Computed values

Al8Cu3Ir (C222) by PBE → formation energy -0.3 eV/atom
TaTi2ZrSi8 (Pmm2) by PBEsol → formation energy -0.6 eV/atom
Ge3Si (P3m1) by PBE → formation energy 0.0 eV/atom
ordered In0.5Ga0.5N (I-42d) by PBE → formation energy -0.1 eV/atom
Li2PbNP (P4/mmm) by RPBE → formation energy 0.0 eV/atom
AlInNSb (P3m1) by PBEsol (remark: doubtful: it includes the strain energy of another functional's geometry) → formation energy 0.0 eV/atom
RuNiCo2 (P4/mmm) by PBEsol → formation energy 0.1 eV/atom
Hf2CSi (Pmc2_1) by PBEsol → formation energy -0.4 eV/atom
Au2CuInSn4 (P2/m) by r2SCAN+D3(BJ) (remark: doubtful: it includes the strain energy of another functional's geometry) → formation energy 0.0 eV/atom
Ga3PSb2 (I-4m2) by PBE → formation energy -0.2 eV/atom
calcite-type FeBO3 (R-3c) by LDA (remark: doubtful: it includes the strain energy of another functional's geometry) → formation energy -2.1 eV/atom
PdNiSi4 (R-3m) by WC → formation energy -0.3 eV/atom
TiMgO3 (I4/mcm) by PBEsol (remark: doubtful: it includes the strain energy of another functional's geometry) → formation energy -2.8 eV/atom; vs measured: TiMgO3 (geikelite, R-3): formation enthalpy = -1572.8 kJ/mol (298.15 K)
MnGeSeTe (R3m) by PBE (remark: not the ground state) → formation energy -0.3 eV/atom
Ti2PbSrO6 (Cmcm) by MACE-MPA-0 (machine-learned potential) → formation energy -2.9 eV/atom
WTi2ZrN4 (P2/m) by PET-OMat-S (machine-learned potential) → formation energy -1.3 eV/atom
Al4Cu3LiO8 (C2) by PBEsol+D3 (remark: doubtful: it includes the strain energy of another functional's geometry) → formation energy -2.1 eV/atom
ZrC2O6 (C222) by PBE → formation energy -1.6 eV/atom
Ti2Si3C5 (P3m1) by MACE-MPA-0 (machine-learned potential) → formation energy -0.1 eV/atom
In4Al2P5As (Pm) by PBE → formation energy -0.3 eV/atom
Ru2FeSn (Fm-3m) by rev-vdW-DF2 → formation energy 0.0 eV/atom
ordered In0.5Ga0.5S (P-6m2) by LDA → formation energy -0.7 eV/atom
MgPbS2 (R-3m) by r2SCAN (remark: doubtful: it includes the strain energy of another functional's geometry) → formation energy -1.1 eV/atom
ordered FeSn0.25Si0.75 (R3) by MACE-MPA-0 (machine-learned potential) → formation energy -0.2 eV/atom
TiSSe, sheet by PET-OMat-S (machine-learned potential) → formation energy -1.1 eV/atom
BaSrHfNbO6 (Pmmm) by vdW-DF2 → formation energy -3.5 eV/atom
KPd2O3 (R-3m) by RPBE (remark: doubtful: it includes the strain energy of another functional's geometry) → formation energy -0.8 eV/atom
PtTiSe4 (P2/m) by PBE (remark: doubtful: it includes the strain energy of another functional's geometry) → formation energy -0.7 eV/atom
ZnGeN2 (P-6m2) by optB88-vdW → formation energy 0.6 eV/atom
ordered ZrSi0.5Ge0.5 (Immm) by r2SCAN → formation energy -0.6 eV/atom
ordered Si0.5Ge0.5 (P3m1) by PBEsol → formation energy 0.0 eV/atom
zircon-type ZrSiO4 by PBEsol → formation energy -3.2 eV/atom; vs measured: formation enthalpy = -2023.8 kJ/mol (zircon, 298 K)